Computed values

triclinic SrMgHfZrSb4 (P-1) by HSE06 (remark: doubtful: it includes the strain energy of another functional's geometry) -> mixing energy relative to Mg2HfZrSb4 and Sr2HfZrSb4 in the P2/m structure 29.52 meV per atom